Simulation summary

1. Ga4PSb3 in P-4m2: r²SCAN lowest optical phonon frequency at Γ (imaginary shown as negative) 53.06 cm^-1, average lattice thermal conductivity at 300 K 19.42 W/(m·K), κph(300 K) perpendicular to the c axis 21.18 W/(m·K), κph ∥ c at 300 K 15.91 W/(m·K), average κL at 300 K (isotopically pure) 19.84 W/(m·K)